{"compound": "wurtzite zinc(II) oxide", "space_group": "P63mc, no. 186", "system": "Fe interstitial defect, charge +3, 5 unpaired electrons, no free-carrier scattering, 1e20 defects/cm³", "method": "r2SCAN + T-matrix and Boltzmann transport", "remark": "this method missed its lab check on dopants that give free carriers; the defect's scattering is probably a little low; leaves out scattering by the defect's spin or reorientation", "mean phonon-defect scattering rate τ⁻¹ at 1.5 THz from the force-constant perturbation VK alone [ns⁻¹]": 57, "mean phonon-defect scattering rate τ⁻¹ at 2 THz from the force-constant perturbation VK alone [ns⁻¹]": 140, "mean phonon-defect scattering rate τ⁻¹ at 3 THz from the force-constant perturbation VK alone [ns⁻¹]": 120, "mean phonon-defect scattering rate τ⁻¹ at 4 THz from the force-constant perturbation VK alone [ns⁻¹]": 150}
{"compound": "H-covered 3C-SiC(001)(2×1)", "system": "reaction AlCH3(g) + H* → AlH(CH3)* (insertion in a surface bond) at a surface Si atom, 1.52 nm² cell", "method": "r2SCAN+rVV10", "Al–Si distance for the bond formed in the reaction, in the product [Å]": 2.49, "Al–H distance for the bond formed in the reaction, in the product [Å]": 1.59}
{"compound": "gas-phase oxygen transfer Rh(acac) + N2O → RhO(acac) + N2", "system": "acac: acetylacetonate", "method": "transition-state theory with Eckart tunneling on r2SCAN-D4//ωB97X-D3(BJ)", "remark": "the same calculation in ωB97M-V missed its lab check on rates; a ground state's spin is unsure; a lower saddle may exist; a far lower saddle may exist", "log₁₀[k∞(100 °C)/(cm³ molec⁻¹ s⁻¹)]": -9.8, "log₁₀[k∞(200 °C)/(cm³ molec⁻¹ s⁻¹)]": -10.5, "log₁₀[k∞(300 °C)/(cm³ molec⁻¹ s⁻¹)]": -11.0, "log₁₀[k∞(400 °C)/(cm³ molec⁻¹ s⁻¹)]": -11.4}
{"compound": "hexagonal La2O3", "space_group": "P-3m1", "system": "Ge on La's site, net spin 0 μB at charge -1 and 1 μB at charge -2", "method": "HSE", "remark": "one charge is never the lowest (negative U); one vibration describes it poorly; such values missed their lab check", "SHR in charge state -1, from the geometry of charge state -2": 75, "effective vibrational energy ħΩ of the charge -1 state along the -1/-2 configuration coordinate [meV]": 24, "effective vibrational energy ħΩ of the charge -2 state along the -1/-2 configuration coordinate [meV]": 19}